First-principles data

Crystal; Space group; Method; Result
YSc2Te2Br5; P-1; the learned potential PET-MAD, at its own relaxed structure and not DFT's; "equilibrium volume predicted by a machine-learned interatomic potential 36.64 Å³ per atom; formation energy from a machine learning potential at its own optimized geometries -1.853 eV atom⁻¹; ΔE_MLIP vs. competing phases (all phases MLIP-relaxed) 24 meV atom⁻¹"
AlCs2CuF6; No. 225; DFT-r2SCAN; mean atomic volume 15.4 Å³ per atom
O8Pb2Si2Th; No. 143; DD-r²SCANH with spin-orbit coupling; offset of the lowest direct gap above the band gap computed with DD-r²SCANH 0.15 eV
Cd4F6O; No. 137; DFT-r2SCAN; r2SCAN-calculated ε_inf 2.91
CuF6Sr; No. 166; DFT-r2SCAN; "crystallographic density D_x 4.49 g cm⁻³; decomposition energy (negative if stable) -4 meV atom⁻¹; cohesive energy (E_coh) 3.80 eV atom⁻¹; density of states at the Fermi level 0.32 per eV per atom"
KO4Os; No. 82; DFT-r2SCAN; formation energy from the elements -1.40 eV atom⁻¹
N3Th2W; No. 71; DFT-r2SCAN; magnetization M 0.00 Bohr magnetons per atom
B2MgO6Zr; No. 148; DFT-HSE06; mean atomic volume 9.9 Å³ per atom
Cl6Cs2Re; No. 225; DFT-PBE; formation energy from the elements -1.40 eV atom⁻¹
Ba5Mn2O9; No. 44; r²SCAN+U; magnetization M 0.00 Bohr magnetons per atom
Ba3Mn2Sb2F4; I4/mmm; DFT-PBE; formation energy from the elements -2.32 eV atom⁻¹
AlAsZr4; No. 124; DFT-r2SCAN; magnetization M 0.00 Bohr magnetons per atom